Computed values

| crystal | space group | functional | result |
|---|---|---|---|
| monoclinic Cu-Ag compound Cu3Ag | C2/m, monoclinic | r2SCAN meta-GGA | plasma energy 7.81 eV; root mean square (RMS) electron velocity on the Fermi surface 10.3 ×10⁵ m/s; ρ0λ product 8.64 ×10⁻¹⁶ Ω m²; lowest free-carrier plasma energy 7.56 eV; maximum plasma energy ħω_p 8.11 eV; ρ0λ along the best axis 8.27 ×10⁻¹⁶ Ω m² |
| Ca5PuTe6 | C2/m | r²SCAN+rVV10 | plasma energy 1.10 eV; root mean square (RMS) electron velocity on the Fermi surface 1.81 ×10⁵ m/s; ρ0λ product 105 ×10⁻¹⁶ Ω m²; lowest free-carrier plasma energy 1.04 eV; maximum plasma energy ħω_p 1.16 eV; ρ0λ along the best axis 86.9 ×10⁻¹⁶ Ω m² |
| cubic Pd3Sb2S2 | I213, cubic | r2SCAN meta-GGA | plasma energy 3.30 eV; root mean square (RMS) electron velocity on the Fermi surface 5.97 ×10⁵ m/s; ρ0λ product 29.1 ×10⁻¹⁶ Ω m² |
| tetragonal TaVMn2Fe2Ge2 | P-4m2, tetragonal | r2SCAN meta-GGA | plasma energy 2.40 eV; root mean square (RMS) electron velocity on the Fermi surface 2.30 ×10⁵ m/s; ρ0λ product 21.6 ×10⁻¹⁶ Ω m²; lowest free-carrier plasma energy 2.21 eV; maximum plasma energy ħω_p 2.74 eV; ρ0λ along the best axis 18.4 ×10⁻¹⁶ Ω m² |
| tetragonal Zr-Nb-Al compound ZrNbAl6 | P4/mmm, tetragonal | r2SCAN meta-GGA | plasma energy 2.92 eV; root mean square (RMS) electron velocity on the Fermi surface 4.98 ×10⁵ m/s; ρ0λ product 30.6 ×10⁻¹⁶ Ω m²; lowest free-carrier plasma energy 2.52 eV; maximum plasma energy ħω_p 3.10 eV; ρ0λ along the best axis 27.6 ×10⁻¹⁶ Ω m² |
| tetragonal Hf-Ni-Pd compound Hf2Ni2Pd | P4/mbm, tetragonal | r2SCAN meta-GGA | plasma energy 3.58 eV; root mean square (RMS) electron velocity on the Fermi surface 3.49 ×10⁵ m/s; ρ0λ product 14.4 ×10⁻¹⁶ Ω m²; lowest free-carrier plasma energy 3.08 eV; maximum plasma energy ħω_p 4.42 eV; ρ0λ along the best axis 10.2 ×10⁻¹⁶ Ω m² |
| cubic Rh6In2C (rhodium indium carbide) | Fm-3m, cubic | r2SCAN meta-GGA | plasma energy 4.38 eV; root mean square (RMS) electron velocity on the Fermi surface 3.89 ×10⁵ m/s; ρ0λ product 10.6 ×10⁻¹⁶ Ω m² |
| hexagonal Ba5Ga5Ge (barium gallium germanide) | P-6m2, hexagonal | r2SCAN meta-GGA | plasma energy 2.43 eV; root mean square (RMS) electron velocity on the Fermi surface 4.08 ×10⁵ m/s; ρ0λ product 37.3 ×10⁻¹⁶ Ω m²; lowest free-carrier plasma energy 2.21 eV; maximum plasma energy ħω_p 2.54 eV; ρ0λ along the best axis 35.9 ×10⁻¹⁶ Ω m² |